Calculated properties

Formula; Symmetry; Case; Functional; Remark; Result
Si0.5Ge0.5(100)-(2×1), with one H on each dimer atom; -; "etch step (*Ge)(*Si)Si(OH)2 + H2O(g) + H2O(g) → (*Si)Si(OH)3 + *GeH + H2O(g) (H2O breaking the Si-Ge back bond, with a second H2O as the proton's relay; once the site has reacted with 1 H2O), at the Si that starts bonded to O at 1.64, O at 1.65, Si at 2.36 and Ge at 2.40 Å, whose 2.40 Å bond breaks, 1.22 nm² cell"; transition-state theory on HSE06-D3(BJ)//r2SCAN+rVV10 with a ωB97M-V cluster correction; "r2SCAN+rVV10 missed its lab check on barriers; one random arrangement of the alloy"; "base-10 logarithm of the first-order rate constant in s⁻¹ for reaction of the adsorbed reactant at 25 °C -9.5; base-10 logarithm of the first-order rate constant in s⁻¹ for reaction of the adsorbed reactant at 250 °C -0.6; base-10 logarithm of the first-order rate constant in s⁻¹ for reaction of the adsorbed reactant at 600 °C 4.2"
amorphous sp²-bonded BN; -; reaction B-N + H2S → B-SH + H-N of one molecule with one B-N bond, at the bond with the lowest transition state found; rev-vdW-DF2 on r2SCAN+rVV10 geometries; "barely checked against measurements; the glass is a bond-switching model; probably about 0.2 eV too low, to judge by coupled cluster on molecules"; E_TS − E(lowest state of the molecule beside the bond) 0.43 eV
SiO2(101) (α-cristobalite, 4.9 single silanols/nm²); -; "reaction O-SiH2(SiH3)* + H2O → O-SiH2(OH)* + SiH4 (co-reactant's ligand exchange; following O-H* + Si3H8 → O-SiH2(SiH3)* + SiH4; the grafted Si is bonded to one O of the surface), in-plane supercell area of 1.63 nm²"; transition-state theory on HSE06-D3(BJ)//r2SCAN+rVV10 with a CCSD(T) cluster correction; r2SCAN+rVV10 missed its lab check on barriers; "log10(r/s⁻¹) per free site from the gas at 1 Torr and 100 °C -13.0; log10(r/s⁻¹) per free site from the gas at 1 Torr and 200 °C -10.1; log10(r/s⁻¹) per free site from the gas at 1 Torr and 300 °C -8.1; log10(r/s⁻¹) per free site from the gas at 1 Torr and 400 °C -6.8; log10 of the first-order rate constant in s⁻¹ for barrier crossing from the adsorbed state at 100 °C -10.9; log10 of the first-order rate constant in s⁻¹ for barrier crossing from the adsorbed state at 200 °C -6.2"
reaction Sc(cyclo[C(CH2)CHCHCHCH])* → Sc* + cyclo[C(CH2)CHCHCHCH]* on Sc/Si-terminated ScSi(010) (axes c < a < b); -; -; rev-vdW-DF2; -; "d_TS(Sc-C), breaking bond 3.35 Å; abs(ν_imag) at the TS, rigid slab 29 cm-1; net QTAIM charge on the adsorbate in the transition state -0.91 e; ZPE correction to the forward barrier -0.05 eV"
sulfur-vacancy–hydrogen complex near the interface of amorphous-HfO2-capped monolayer MoS2; -; d = 1.5 Å from interface 1 into ML MoS2; HSE06+D3(BJ); "one site in one model; the passivant doesn't stay bonded at the defect; a broken-symmetry spin state; its depth differs with its charge; not checked against measurements"; detachment energy of hydrogen as a free atom, with the charge state staying at 0 3.66 eV
intermediate in the mechanism of Zr(SiCl3)F3 + HF formation from ZrF4 + SiHCl3 by vapor-phase silylation; -; singlet spin state, no reacting bonds other than Zr–F (old) and H–F (new); r2SCAN-D4//ωB97X-D3(BJ); not checked against measurements; enthalpy at 298 K with respect to the infinitely separated reactants 170.5 kJ mol⁻¹
O on N's site near the interface of Al2O3 on GaN(0001); -; 6.1 Å into the GaN from interface 2, the N face, (000-1), of GaN against Al2O3, at a site bonded to 4 Ga; HSE06; "one site in one model; shallow levels aren't counted"; stable charge state q for E_F anywhere in the GaN band gap 1 e
cassiterite (tin(IV) oxide); -; nearest-neighbor Zn(Sn)–H(i) pair, charge -1, C1 symmetry, local vibrational mode: the highest of 2, mainly a stretch of O-H; r²SCAN; rough, as the stretch pulls hard on its neighbours; "H→D isotope shift of the defect's harmonic vibrational frequency -927.3 cm-1; ratio of harmonic wavenumbers before and after replacing the H atom in the defect with deuterium 1.374; change in harmonic vibrational frequency on ¹⁸O labelling of one ¹⁶O lying 0.98 Å from the H of the defect -11.1 cm-1"
hydroxylated wurtzite ZnO(0001) with a bridging OH density of 5.6 × 10¹⁴ cm⁻²; -; "surface O atom (bonded to Zn, and to Si of the adsorbate; 0.1 Å above the adsorbate-free surface's top heavy atom) beside the adsorbed product of the step O-H* + SiH(NMe2)3 → O-SiH(NMe2)2* + HNMe2, adsorbate coverage of 0.92 per nm²"; PBEsol ΔSCF on r2SCAN+rVV10 geometries; "its lab check passed, but had no case like this; the slab has an unscreened polarization field; the slab's own field lowers the top's lines by roughly 0.2 eV against the substrate's; the product may have lower forms"; "O 1s core ionization energy (relative to the vacuum level of the surface with no adsorbate, calibrated using one experimental peak) 533.85 eV; O 1s core-level shift with respect to the substrate line 0.32 eV"
amorphous In-Zn mixed oxide with a molar In-to-Zn ratio of 5:1; -; In atom (bonded to 6 O at 2.14 to 2.29 Å), undefected host, quenched structure no. 7; HSE06 on r2SCAN geometries; "such values missed their lab check, which had only other elements; a learned potential made the glass"; C_Q (e²qQ/h) of ¹¹⁵In 161 MHz
amorphous Ga-Zn mixed oxide with a molar Ga-to-Zn ratio of 2:1; -; "Ga atom (neighbours O at 1.86, 1.90, 1.95 and 2.27 Å; H at 1.55 Å; nearest metal Ga at 2.86 Å; 1.55 Å from the defect) at an O vacancy holding one H (charge +1; as H on metal; the missing O was bonded to 2 Ga and 1 Zn; nearest metals Ga at 1.7 Å, Zn at 3.0 Å, Ga at 3.0 Å, Ga at 3.2 Å and Ga at 3.5 Å)"; HSE06 ΔSCF on r2SCAN geometries; "not checked against measurements; a learned potential made the glass; includes a lasting rearrangement of the glass; without the cell's charged background, about 0.2 eV higher per unit of positive charge"; ΔBE(Ga 2p) relative to the Ga mean in the defect-free film -0.27 eV
monoclinic zirconium oxide; P21/c; nearest-neighbor Ge(Zr)–Si(Zr) pair, C1 geometry, q = +1; r²SCAN; -; "mean separation of the defect's silicon atom from 4 neighbouring oxygen atoms 1.658 Å; net spin magnetic moment 1 Bohr magnetons"
(2×2)-O/Ru(0001), 0.25 ML in hcp hollow sites; -; band of the skeletal bend at N bonded to two C, Hf and Ru (one mode per cell) at the reacting site after the step Hf(NMe2)4 → Hf(NMe2)3* + NMe2*, in-plane cell area of 1.0 nm²; rev-vdW-DF2; "not checked against measurements; the product may have lower forms"; per-cell infrared absorption intensity for light polarized normal to the surface 1.4 km/mol
zinc-blende InP; F-43m; In on P's site, charge -1, spin 1/2, about Cs symmetry, nucleus: In with 3 P at 2.56 to 2.61 Å and 1 In at 2.65 Å, 2.65 Å from the atom with the most spin, mean of 2 alike; HSE06; the isotropic part lacks core polarization; "¹¹⁵In isotropic hyperfine constant 135 MHz; ¹¹⁵In anisotropic HF coupling A_aniso (A∥ = A_iso + 2A_aniso) 17.9 MHz"
m-HfO2(001) on a-SiO2; -; "O atom (bonded to 3 Hf at 2.02 to 2.22 Å; 2.2 Å from the defect's centre; 3.1 Å into the monoclinic HfO2 from the interface) at an O vacancy (charge +2; 2.5 Å into the monoclinic HfO2 from the interface) in a stack"; HSE06 ΔSCF; "atoms' shifts narrowly missed their lab check; one small model of the interface"; O 1s XPS peak shift on the binding-energy scale, measured from the mean position inside the defect-free monoclinic-phase HfO2 0.68 eV
clean monoclinic HfO2(-111) surface; -; band of the C-H stretch of CH3 bonded to Si (one mode per cell) at the reacting site after the step SiMe2(NMe2)2 → SiMe2(NMe2)* + NMe2*, in-plane cell area of 1.3 nm²; rev-vdW-DF2; "such values missed their lab check in r2SCAN+rVV10; the product may have lower forms"; wave number (harmonic) 2984 cm-1
Sn on Ga's site near the interface of amorphous Al2O3 on β-Ga2O3(-201); -; at a depth of 0.5 Å inside the β-Ga2O3, measured from interface 1; HISS; "one site in one model; a metastable level in HSE06; the same calculation in HSE06 missed its lab check"; defect transition energy (0/-1) measured upward from the top of the β-Ga2O3 valence band 5.08 eV
nitrided SiO2 layer on the basal faces of 4H-SiC; -; "Si atom (bonded to 4 O at 1.56 to 1.83 Å; 2.9 Å from the defect's centre; 3.4 Å into the amorphous SiO2 from the interface at the C face (000-1) of 4H-SiC) at an O vacancy (charge +2; 4.3 Å into the amorphous SiO2 from the interface at the C face (000-1) of 4H-SiC) in a stack"; HSE06 ΔSCF; "atoms' shifts narrowly missed their lab check; one small model of the interface; atoms move off their sites; the frozen core made Si's shifts 12% too large in test molecules"; E_B(Si 2p, with defect) − E_B(Si 2p, same atom without defect) 2.33 eV
ordered Hf0.5Zr0.5O2; Pc; nearest-neighbor Ga(Hf)–W(Hf) pair, polar orthorhombic phase, Hf and Zr in alternate (001) planes, charge +1, atom: Ga with 6 O at 1.94 to 2.26 Å, part of the defect; r2SCAN ΔSCF; such values missed their lab check, which had only other elements; "Ga 2p core-level shift with respect to Ga_Hf in the -1 charge state 0.14 eV; initial-state component of the Ga 2p XPS chemical shift, referenced to gallium substituting for hafnium in the -1 charge state 0.14 eV; Ga 2p XPS shift due to final-state effects (referenced to gallium substituting for hafnium in the -1 charge state) 0.00 eV"
GeSe2 with an amorphous structure; -; reaction Se-Se + H2S → Se-SH + H-Se of one molecule with one Se-Se bond, one bond, 2.34 Å, low-TS site, attacked Se: 1 Se, 1 Ge, leaving Se: 1 Se, 1 Ge, at 102° to the bond; rev-vdW-DF2 on r2SCAN+rVV10 geometries; "not checked against measurements; a learned potential made the glass"; ΔE(free molecule + empty glass → pre-reaction complex) -0.27 eV
isolated Ag adatom on Ta(110) under 1.5% biaxial tensile strain; -; -; r2SCAN+rVV10; not checked against measurements; minimum activation energy for surface diffusion by hopping 0.291 eV
diamond cubic Si; Fd-3m; Se on Si's site next to Sn on Si's site, in its lowest form at each charge; HSE06; -; "ε(+2/+1) − E_VBM at ΔV/V = -1.5% (hydrostatic) 0.581 eV; ε(+2/+1) − E_VBM at ΔV/V = +1.5% (hydrostatic) 0.592 eV; ε(+2/+1) − E_VBM at -2% (001) biaxial strain, lowest-energy orientation 0.459 eV; ε(+2/+1) − E_VBM at +2% (001) biaxial strain, lowest-energy orientation 0.405 eV; thermodynamic transition level (+2/+1) relative to the valence band maximum, uniaxial stress along [110] giving -1% strain, energetically preferred orientation 0.500 eV; thermodynamic transition level (+2/+1) relative to the valence band maximum, uniaxial stress along [110] giving +1% strain, energetically preferred orientation 0.534 eV"
bare W(110) surface; -; Cl atom (bonded to 3 W of the surface) of the adsorbed product of the step BCl3 → BCl2* + Cl*, adsorbate coverage of 0.88 per nm²; PBEsol ΔSCF on r2SCAN+rVV10 geometries; "its lab check passed, but had no case like this; the product may have lower forms"; Cl 2p3/2 binding energy (referenced to the Fermi level, calibrated to one measured line) 199.71 eV
reaction NH3* + O* → NH2* + OH* on Al-terminated NiAl(100); -; -; harmonic transition-state theory on optB88-vdW//rev-vdW-DF2; the same calculation in rev-vdW-DF2 missed its lab check on barriers; log10 of the reverse reaction rate per site in s⁻¹ at unit coverages and 300 °C 8.8